Crystal; Space group; System; Method; Remark; Result
ZnB6N6; Pmm2; -; DFT-HSE06; -; calculated electronic band gap 0.00 eV
rhombohedral InSn2Sb; No. 160; -; r2SCAN+rVV10; -; "average surface energy of the equilibrium crystal shape 0.69 J m⁻²; particle flatness (Wulff model) 1; degree of elongation of the equilibrium particle shape 1.05; sphericity (Wulff construction) 0.97; ΔEf (5 nm particle) 0.109 eV per atom"
PbLaBi4OSe8; Cm; (001) surface; DFT-r2SCAN; on the first side of (001), with the saddle 0.44 eV below the gas; Ea(H2O(g) dissociative adsorption, r2SCAN) 0.00 eV
rhombohedral Y2Zr2N3; No. 166; -; DFT-r2SCAN; -; "volumetric mass density 6.19 g cm⁻³; E_hull (compound itself excluded from the hull) 97 meV/atom; cohesive energy 6.47 eV per atom; N(EF) 0.42 per eV per atom"
Lu2Sn2O7; Fd-3m; -; r2SCAN+U; -; "shear modulus 105 GPa; Young's modulus E 267 GPa"
HfB2O5; P21/c; element: Hf; r2SCAN, with a core hole; -; "site-averaged hafnium 4f7/2 XPS binding energy calculated with a core hole 15.04 eV; largest Hf 4f7/2 core-level shift between any two sites 0.00 eV"
monoclinic W3TeS5; No. 12; pair: S Te; a learned potential, in random cells that it relaxed and DFT didn't; -; ordering energy ΔE_ord from a machine-learned interatomic potential, in cells optimised with that potential and not with DFT 4 meV/atom
tetragonal Ba5Sc2NbO9Br2; No. 99; -; r2SCAN+rVV10; -; calculated electronic band gap 0.00 eV
trigonal LiB26N26; No. 147; -; r2SCAN+D4; -; calculated electronic band gap 1.05 eV
monoclinic VAs2 (vanadium diarsenide); No. 12; interstitial H atom (H_i); DFT-r2SCAN; -; "binding energy of a single interstitial H atom -0.81 eV; volume change on inserting one H atom 4.9 Å^3; difference in total cell magnetic moment (with minus without one interstitial H atom) 0.00 μ_B"
rhombohedral KCr4S8; No. 166; -; DFT-r2SCAN; -; ΔEf -0.94 eV per atom
tetragonal CsPd9Te4; No. 140; -; RPBE; on (001); "DFT-RPBE potential of zero charge (pzc) -1.07 V; areal double-layer capacitance Cdl from DFT-RPBE 11.9 μF/cm²"